First-principles data

hydroxylated (101) surface of α-cristobalite SiO2 with 4.9 single silanol groups nm⁻², etch step (*CH2)(*O)2SiF + H(g) → (*O)2SiHF + *CH2• (H• breaking the Si-C back bond, from the Si side; CH2 in place of one of the site's O neighbours), 1.63 nm² slab cell | ωB97M-V//r2SCAN+rVV10 (remark: r2SCAN+rVV10 missed its lab check on barriers; semilocal DFT tends to lower or remove radicals' barriers) | activation barrier relative to the adsorbed state: 0.94 eV | saddle-point energy relative to the separated reactants: 0.98 eV | barrier height for the reverse reaction: 0.53 eV | maximum energy climb along the reaction path, from any state to a later one: 0.98 eV
Si(100)-(2×1), with one F on each dimer atom, etch step F2(g) → F (on a further Si and a further Si) + F (on the site's own Si), with the surface's Si-Si parted (the first reaction of F2 near the Si-Si back bond of (*Si)2SiF2; once the site has reacted with 1 F2), 1.18 nm² cell | RPBE//r2SCAN+rVV10 (remark: r2SCAN+rVV10 missed its lab check on barriers; another bond may react more easily; the saddle may be that of another motion) | activation barrier relative to the adsorbed state: 0.15 eV | saddle-point energy relative to the separated reactants: 0.31 eV | barrier height for the reverse reaction: 5.29 eV | maximum energy climb along the reaction path, from any state to a later one: 0.31 eV